First-principles data

1. SiC (P6_3mc), (1,2) stacking fault on (0001), 4H, Zhdanov sequence towards the Si face, periodic images of the fault 48 Å apart: r²SCAN (remark: not checked against measurements; a shift away from the gap comes only from the repetition) calculated band gap narrowing -0.023 eV, valence band edge relative to the perfect crystal's 0.008 eV, conduction band edge relative to the perfect crystal's 0.031 eV
2. InP (P6_3mc), I3 (T2) fault on the (0001) plane, periodic images 55 Å apart: TASK on r2SCAN geometries (remark: not checked against measurements; a shift away from the gap comes only from the repetition) calculated band gap narrowing 0.015 eV, valence band edge relative to the perfect crystal's -0.002 eV, conduction band edge relative to the perfect crystal's -0.018 eV
3. CdS (P6_3mc), deformation-type intrinsic stacking fault (I2) on (0001), periodic images 47 Å apart: TASK on r2SCAN geometries (remark: not checked against measurements) calculated band gap narrowing 0.032 eV, valence band edge relative to the perfect crystal's 0.009 eV, conduction band edge relative to the perfect crystal's -0.024 eV
4. AlP (F-43m), hexagonal stacking band of 4 layers on (111), for the pair of interfaces, repeat distance 51 Å: r²SCAN (remark: not checked against measurements; a shift away from the gap comes only from the repetition) calculated band gap narrowing 0.010 eV, valence band edge relative to the perfect crystal's 0.052 eV, conduction band edge relative to the perfect crystal's 0.042 eV